formula	system	theory	remark	result
m-Hf$_{0.5}$Zr$_{0.5}$O$_2$ (001) slab in vacuum (P21/c, 6 cation layers)	alternating planes of hafnium and zirconium, uptake of 2 HF per 27 Å² cell on each face	r2SCAN+rVV10	not checked against measurements; sensitive to the arrangement of H	mean bond length of F bound to 1 cation (at the face with the higher vacuum level) 1.96 Å; mean Bader charge of F bound to 1 cation (at the face with the higher vacuum level) -0.73 e; mean bond length of F bound to 2 cations (at the face with the higher vacuum level) 2.15 Å; mean Bader charge of F bound to 2 cations (at the face with the higher vacuum level) -0.77 e; mean bond length of O bound to 3 cations (at the face with the higher vacuum level) 2.09 Å; mean Bader charge of O bound to 3 cations (at the face with the higher vacuum level) -1.30 e
freestanding (111)-oriented HfO$_2$ thin film 5 cation layers thick, cut from the ferroelectric orthorhombic Pca2_1 phase	P ∥ c, 2 × (O → 2 F) per face, 45 Å² cell	r2SCAN+rVV10	not checked against measurements; it may have no barrier to the lower form; only metastable	mean bond length of F bound to 1 cation (at the polarization's positive face) 1.91 Å; mean Bader charge of F bound to 1 cation (at the polarization's positive face) -0.68 e; mean bond length of F bound to 2 cations (at the polarization's positive face) 2.10 Å; mean Bader charge of F bound to 2 cations (at the polarization's positive face) -0.75 e; mean bond length of O bound to 3 cations (at the polarization's positive face) 2.13 Å; mean Bader charge of O bound to 3 cations (at the polarization's positive face) -1.31 e
a free-standing (011) film of 8 cation layers cut from polar orthorhombic (Pca21) ZrO2	polar axis c, with 1 × (F⁻ added on the positive face and H⁺ added on the negative face) per 38 Å² cell	r2SCAN+rVV10	not checked against measurements	mean bond length of F bound to 1 cation (at the polarization's positive face) 1.91 Å; mean Bader charge of F bound to 1 cation (at the polarization's positive face) -0.70 e; mean bond length of O bound to 2 cations (at the polarization's positive face) 1.99 Å; mean Bader charge of O bound to 2 cations (at the polarization's positive face) -1.25 e; mean bond length of O bound to 3 cations (at the polarization's positive face) 2.11 Å; mean Bader charge of O bound to 3 cations (at the polarization's positive face) -1.30 e
anatase TiO$_2$ (001) (bulk I41/amd, free-standing slab, 6 cation layers)	2 by 2 cell, each surface having taken up 6 HF for every 57 Å²	r2SCAN+rVV10	not checked against measurements	mean bond length of F bound to 1 cation (at the surface) 1.84 Å; mean Bader charge of F bound to 1 cation (at the surface) -0.69 e; mean bond length of F bound to 2 cations (at the surface) 1.93 Å; mean Bader charge of F bound to 2 cations (at the surface) -0.72 e; mean bond length of O bound to 2 cations (at the surface) 1.80 Å; mean Bader charge of O bound to 2 cations (at the surface) -1.07 e